BaLaZn$_2$Si$_2$ [P-3m1, no. 164], point defect Mg$_{\mathrm{Zn}}$, 1-in-8 replacement
functional: r2SCAN+SOC
near-Fermi-level density of states (DOS, window half-width ≈ 0.4 eV): 0.482 states/eV per atom

Y$_2$PdGa$_2$ [C2/m, no. 12], (010) surface, film 8.6 angstroms in thickness
functional: PBEsol
near-Fermi-level density of states (DOS, window half-width ≈ 0.2 eV): 0.873 states/eV per atom

Ga$_3$B$_2$NP$_4$ [R3m, no. 160], (11-20) surface, film 5.2 angstroms in thickness
functional: HISS+SOC
remark: doubtful: it includes the strain energy of another functional's geometry
surface energy γ: 1.03 J/m2

Sn$_2$GeS$_2$Se$_4$, ultrathin sheet
functional: r2SCAN
electron affinity (EA): 5.48 eV

Ga$_7$N$_2$P$_2$As$_3$ [P1, no. 1], neutral point defect N$_{\mathrm{P}}$ (site 1 of 2), simulation box of 28 atoms
functional: rMS-RPBEl
calculated highest occupied to lowest unoccupied eigenvalue gap: 0.067 eV

FePdNi [I4mm, no. 107]
functional: HSE06
net magnetization: 1.43 μ_B/atom

ordered Hf$_{1.5}$Zr$_{1.5}$In$_4$ [Amm2, no. 38]
functional: vdW-DF3-opt1
remark: doubtful: it includes the strain energy of another functional's geometry
E$_f$: -0.13 eV per atom

Cs$_2$Al$_2$P$_2$O$_9$ [P-1, no. 2], neutral point defect V$_{\mathrm{O}}$ (site 4 of 5), simulation box of 45 atoms
functional: HSE06
calculated maximum bandgap in the neighbourhood of the Fermi energy: 5.373 eV
calculated highest occupied to lowest unoccupied eigenvalue gap: 5.373 eV

W$_2$Co$_3$Pt$_4$ [C2/m, no. 12]
functional: PET-OMat-S (machine-learned potential)
remark: without LO-TO splitting
highest phonon wavenumber at q = 0 (without LO–TO splitting): 222 cm⁻¹

CsCl-type iron monoaluminide, point defect Nb$_{\mathrm{Fe}}$, 1-in-16 replacement
functional: LDA
remark: doubtful: it includes the strain energy of another functional's geometry
energy of substitution: 3.87 eV

HgSbAs [P3m1, no. 156], (11-20) surface, film 15.8 angstroms in thickness
functional: HSE06
remark: doubtful: it includes the strain energy of another functional's geometry
surface energy γ: 0.12 J/m2

SrIrZnSn [R3m, no. 160]
functional: HSE03
near-Fermi-level density of states (DOS, window half-width ≈ 0.4 eV): 0.366 states/eV per atom